Calculated properties

| compound | symmetry | system | theory | result |
|---|---|---|---|---|
| TaNO | C2/m | -0.8% uniaxial strain along [001] | PBEsol | hole effective mass (harmonic mean over directions) 1.047 m_e; elastic strain energy 0.795 meV per atom; longitudinal stress in uniaxial tension (+) or compression (−) -2.233 GPa |
| trigonal Zn₃SSeTe | P3m1 | - | PBE | hole effective mass (harmonic mean over directions) 0.209 m_e; arithmetic mean of the Voigt and Reuss shear moduli 26.21 GPa; VRH-averaged elastic modulus E 67.67 GPa; stiffness matrix element C11 93.53 GPa; stiffness matrix element C12 35.39 GPa |